Simulation summary

transition-state theory on r²SCAN+rVV10 predicts that the reaction O-H* + RuO4 → O-RuO3(OH)* on dried amorphous SiO2, with strained, exposed Si and 1.4 free OH per nm² (1.45 nm² cell, gas at 10 Pa) (remark: this method missed its lab check on sticking probabilities; one patch of a glass that a learned potential made; the slab has a lower form; with estimated vibrations) has a log10 of the prefactor of the reaction from the adsorbed state in s⁻¹ (250 °C) of 12.9 and a log10 of the rate constant of the reaction from the adsorbed state in s⁻¹ (250 °C) of -1.5.